First-principles data

r2SCAN+rVV10 predicts that Ti₄Hg₂N [Fd3̄m, #227] has a ΔEf of -0.56 eV atom⁻¹.
r2SCAN meta-GGA gives NiIrP [Pnma, #62] a modulus of elasticity in shear of 41 GPa and a Young's modulus of 117 GPa.
DFT (PBEsol) predicts that an Y₂Ni₂Cu(011) slab [Immm, #71] (nonmagnetic calculation) has a work function of 3.01 eV.
r2SCAN, for its lowest face gives Zr₃Bi [I4̄, #82] a surface energy of 1.22 J m-2 and a workfunction ϕ of 3.45 eV.
r2SCAN meta-GGA gives BaCaO₂ [Pnma, #62] a volumetric mass density of 4.94 g cm⁻³, an E_compound − E_competing phases of 59 meV atom⁻¹ and a crystal binding energy relative to isolated atoms of 5.38 eV atom⁻¹.
BEEF-vdW, on RPBE's structures gives the (110) surface of Ti2Be2Ga [P4/mbm] (slab: large) an adsorption energy ΔE_H calculated with the BEEF-vdW functional of -1.07 eV.
G0W0@r2SCAN (with r2SCAN's spin-orbit coupling added) predicts that PbPtS [P2₁3, #198] has a smallest direct bandgap in single-shot GW (G₀W₀) with spin–orbit effects of 0.65 eV and a calculated difference between the direct and fundamental band gaps (G0W0+SOC) of 0.33 eV.
r2SCAN meta-GGA predicts that Mn₃Ir₅ [Cmmm, #65] has a calculated energy gap of 0.00 eV.
r2SCANh predicts that CaMg₇Zn₂₄O₃₂ [P1, #1] has a volumetric mass density of 5.01 g cm⁻³ and an E_compound − E_competing phases of 34 meV atom⁻¹.
r2SCAN meta-GGA predicts that YIn17Al6O36 [P1] has a net spin moment of 0.00 μB per atom.
r2SCAN meta-GGA gives TiTcGa [I4mm, #107] a net spin moment of 0.00 μB per atom.
r2SCAN+rVV10 predicts that the (110) surface of BaPd3Si [Imma] has a surface energy γ of 1.26 J m-2.